Computed values

the reaction CH3NH2* → CH2NH2* + H* on Al/Ru-terminated RuAl(110) by r2SCAN+rVV10//rev-vdW-DF2 (remark: not checked against measurements; the slab's lower magnetic state isn't used) -> reaction energy E_rxn, non-interacting separate adsorbates -0.27 eV
cyclo[CCH(O)CH2CH2CCHCH2CH2]_ads → cyclo[CCH(O)CH2CH2CCHCHCH2]_ads + H_ads at the rhodium (100) surface by rev-vdW-DF2 (remark: not checked against measurements) -> reaction energy E_rxn, non-interacting separate adsorbates -0.55 eV
adsorbed AlH(CH3)2Cl → adsorbed Al(CH3)2Cl + adsorbed H on η2-CuAl(001) with Al/Cu termination, lattice axes labelled so that b < c < a by r2SCAN+rVV10//rev-vdW-DF2 (remark: this method puts whole depositions too far uphill) -> reaction energy E_rxn, non-interacting separate adsorbates -0.04 eV
the reaction acac* → CH3CCHC(CH3)O* + O* on Al-terminated Ni2Al3(10-11), acac: acetylacetonate by r2SCAN+rVV10//rev-vdW-DF2 (remark: not checked against measurements) -> reaction energy E_rxn, non-interacting separate adsorbates -1.29 eV
HfO2(-111) (monoclinic, chlorinated surface, 9.2 Cl/nm²), ligand transfer Cl* + Hdmae → dmae* + HCl (dmae = 2-dimethylaminoethoxide), which hands dmae to a top Hf atom (originally bonded to 4 O and 3 Cl), 1.31 nm² cell by r2SCAN+rVV10 (remark: not checked against measurements; a far lower form of the product probably exists; includes the strain of a crowded layer) -> E_rxn, isolated reactants to isolated products -0.68 eV, ΔE_rxn (separated reactants → adsorbed products, before desorption) -0.99 eV, desorption energy of the volatile product 0.31 eV
elementary step cyclo[CH(SiCl3)CHCHCHCH]* → cyclo[CH(SiCl2)CHCHCHCH]* + Cl* on the Si/Ti-terminated Ti5Si3(0001) surface by r2SCAN+rVV10//rev-vdW-DF2 (remark: not checked against measurements; run without spin, with rev-vdW-DF2's change with spin added; the program warned about an electronic state) -> reaction energy E_rxn, non-interacting separate adsorbates -2.84 eV
fluorinated α-phase Al2O3(0001) with 15.3 F per square nanometre, ligand transfer F* + SiBr4 → Br* + SiFBr3, which hands Br to a top Al atom (originally bonded to 3 O and 3 F), 1.37 nm² cell by r2SCAN+rVV10 (remark: not checked against measurements; a surface atom is also pulled from its site) -> ΔE_rxn (separated reactants → adsorbed products, before desorption) 1.92 eV
reaction Si3H8* → SiH3SiH2SiH2* + H* on Ni-terminated δ-Ni2Si(100) (axes b < a < c) precovered with 2.9 CH2CHCH2 per nm², 1.05 nm² cell by r2SCAN+rVV10//rev-vdW-DF2 (remark: not checked against measurements; the layer rearranges into a higher form than its reference, and a lower one may exist; an adsorbate has partly split; it may split as it lands) -> reaction energy E_rxn, non-interacting separate adsorbates -0.22 eV
elementary step N2H4* ⟶ NH2NH* + H* on an Ir(111) surface precovered with hexafluoroacetylacetonate at 1.9 nm⁻², 1.61 nm² cell, hfac: hexafluoroacetylacetonate by r2SCAN+rVV10//rev-vdW-DF2 (remark: not checked against measurements) -> reaction energy E_rxn, non-interacting separate adsorbates 0.17 eV
reaction OH* → H* + O* on Al/Cu-terminated θ-CuAl2(101) by optB88-vdW//rev-vdW-DF2 (remark: not checked against measurements) -> reaction energy E_rxn, non-interacting separate adsorbates -0.84 eV
amorphous SiO2 with 4.1 OH per nm², reaction O-H* + (O)2Zr(NEtMe)2* → (O)3Zr(NEtMe)* + HNEtMe (later ligand exchange; following O-H* + Zr(NEtMe)4 → O-Zr(NEtMe)3* + HNEtMe and then O-H* + O-Zr(NEtMe)3* → (O)2Zr(NEtMe)2* + HNEtMe; the grafted Zr is bonded to two O of the surface), 1.45 nm² cell by RPBE//r2SCAN+rVV10 (remark: not checked against measurements; one patch of a glass that a learned potential made) -> ΔE (reaction, separated products, best site found) -0.48 eV
Si(100)-(2×1) passivated with one F per dimer atom (two per dimer), etch step (*Ge)(*Si)SiF2 + F(g) → (*Ge)SiF3 + *Si• (F• breaking the Si-Si back bond; once the site has reacted with 1 F2; Ge in place of one of the site's Si neighbours), 1.18 nm² cell by HSE06-D3(BJ)//r2SCAN+rVV10 (remark: not checked against measurements; the path was followed in a higher electronic state) -> reaction energy with the separated reactants as the zero of energy -3.85 eV